crystal	space group	theory	formation energy per atom [eV/atom]
Ni5Al4Sb2	P-3m1	r2SCAN meta-GGA	-0.5
Na2DyReO6	P21/c	r2SCAN meta-GGA	-2.4
hafnium nitride iodide	R-3m	r2SCAN meta-GGA	-1.6
Nb3S4	P63/m	r2SCAN meta-GGA	-1.3
FeCo2Ni2	I4/mmm	r2SCAN meta-GGA	0.0
Tm5PdGe2	Cmcm	revTPSS	-0.8
Tl2Sn2S5	C2/c	r²SCAN+rVV10	-0.5
BeSi30N40	Pm	r2SCAN meta-GGA	-1.2
CaBi30TcSe40S8	P1	r²SCAN+rVV10	-0.4
CsTh2As2P	P3m1	r²SCAN+rVV10	-1.3
BSe	P-3m1	HSE06 hybrid DFT	-0.2
Sr3LuScO6	R-3c	r2SCAN meta-GGA	-3.4